Simulation summary

Formula & Space group & Functional & Average volume per atom [Å3/atom] \\
\hline
monoclinic lithium tetrafluoroaluminate & No. 14 & r2SCAN+rVV10 & 9.5 \\
trigonal LaGaGeI & No. 164 & r2SCAN+D4 & 29.8 \\